Computed values

SrSnS3 (Pnma, no. 62) by r²SCAN -> vertical energy gap from the conduction band edge to the next band up 0.25 eV, minimum splitting between the top two valence bands near the VBM 0.00 eV, mh* along the lightest direction 0.68 m_e, effective hole mass mh* along the direction of largest mass 33.9 m_e, splitting between the spin-up and spin-down valence band maxima 0.00 eV, separation ΔE between the top valence band and the next lower band at the hole band edge 0.03 eV
Ag2CdGeS4 (Pna21) by r²SCAN -> ρ_calc 4.76 g/cm^3, E_hull (compound itself excluded from the hull) -14 meV/atom, cohesive energy (E_coh) 3.26 eV atom⁻¹ [lab value: density 4.827 g/cm³ (orthorhombic, Pna2_1, X-ray density)]
Ca5Rh14B10(115) surface (Fmmm, no. 69) by r²SCAN -> surface energy γ 1.87 J/m^2
Sr2ScRuO6 (C2/m, no. 12), neutral O vacancy (VO), O-rich conditions by r²SCAN -> energy of formation 3.92 eV
Ba2Zn3Si (Fmmm, no. 69) by r²SCAN -> ρ_calc 4.99 g/cm^3, E_hull (compound itself excluded from the hull) 43 meV/atom, cohesive energy (E_coh) 2.51 eV atom⁻¹, DOS(EF) 0.40 per eV per atom
Mn3Fe9Rh(010) surface (P1, no. 1) by r²SCAN -> surface energy γ 2.29 J/m^2
ZrGeO4 (zirconium germanate) (I4_1/amd, no. 141) by r²SCAN -> net magnetization 0.00 μ_B/atom
Zr2CuAl5 (I4/mmm) by r²SCAN -> net magnetization 0.00 μ_B/atom
Pr3Cu4Si4(114) surface (Immm, no. 71) by r²SCAN -> electron work function 3.63 eV
LaNiSi2(111) surface (Cmcm, no. 63), spin-restricted by r²SCAN -> surface energy γ 1.32 J/m^2
Sn4(CO3)Cl6·H2O(001) surface (P2_1/m, no. 11) by HSE06, as a correction to r2SCAN+rVV10 -> IP_HSE06 6.82 eV, HSE06 electron affinity 2.99 eV
Ni8Si2P (C2/m), (11-2) surface, no spin by r²SCAN -> electron work function 4.89 eV
UNiIr2(111) surface (P4/mmm, no. 123) by RPBE -> ΔE_ads(CO) at the RPBE level -1.553 eV
Gd2Ni2Zn (Immm) by r²SCAN -> K0 91 GPa
KSnBr3 (potassium tin tribromide) (Pnma, no. 62) by HSE -> calculated band-gap energy 3.40 eV
Gd12Al20O47S(-111) surface (P1, no. 1) by r²SCAN (remark: may be polar) -> surface energy γ 2.05 J/m^2
2H-NbSe2 (P63/mmc) by r2SCAN+rVV10 -> interlayer slip barrier per unit area 1.86 meV/Å^2, interlayer sliding barrier (at the harder gap if there are two) 1.86 meV/Å^2
Nb3Ni2 (I4/mmm, no. 139) by r²SCAN -> G-modulus 50 GPa, elastic modulus (E) 138 GPa
TaSe (R-3m) by r2SCAN+rVV10 -> ρ_calc 10.27 g/cm^3, E_hull (compound itself excluded from the hull) 62 meV/atom, cohesive energy (E_coh) 6.21 eV atom⁻¹, DOS(EF) 0.34 per eV per atom
Cd2SeS (Pna2_1, no. 33) by r²SCAN -> heat of formation -0.79 eV atom⁻¹
SrNiAl2 (Cmcm, no. 63) by r²SCAN -> K0 60 GPa
V6CoSi (Pm-3, no. 200) by r²SCAN -> ρ_calc 6.49 g/cm^3, cohesive energy (E_coh) 4.98 eV atom⁻¹, DOS(EF) 1.285 per eV per atom
ScAl3N4 (Amm2, no. 38) by HSE -> volume per atom 11.4 Å3/atom
Co7SnSi16(110) surface (Fm-3m, no. 225), spin-restricted by r²SCAN -> surface energy γ 1.46 J/m^2
SrNb2O6 (P21/c), gap: HSE06, wavelength: 589, thickness: 500 by r2SCAN with independent particles and HSE06's gap, where absorption reaches 1 per μm -> optical absorption edge taken at α = 1 μm⁻¹ 4.79 eV
Ti3Cd3O(331) surface (Fd-3m, no. 227) by r2SCAN+rVV10 (remark: perhaps lowered by a distortion) -> surface energy γ 1.22 J/m^2
Bi10Mo3O24 (C2, no. 5) by r²SCAN -> ρ_calc 7.87 g/cm^3, E_hull (compound itself excluded from the hull) -4 meV/atom, cohesive energy (E_coh) 4.54 eV atom⁻¹
Ni3AlO6 (P-3m1, no. 164) by r²SCAN -> ρ_calc 5.07 g/cm^3, cohesive energy (E_coh) 5.04 eV atom⁻¹, DOS(EF) 0.19 per eV per atom
Ag2Br3 (R-3c, no. 167) by r²SCAN -> heat of formation -0.37 eV atom⁻¹
ZrVO4(010) surface (P2/c, no. 13) by HSE06, as a correction to r2SCAN+rVV10 (remark: about 0.5 eV less on a face of like energy) -> IP_HSE06 7.42 eV, HSE06 electron affinity 5.06 eV
Zr2MoIn (P4/mmm), (001) surface by r²SCAN -> Ead of O using r²SCAN -2.79 eV
PdPt2Te6 (P-31m, no. 162) by r2SCAN+rVV10 -> heat of formation -0.40 eV atom⁻¹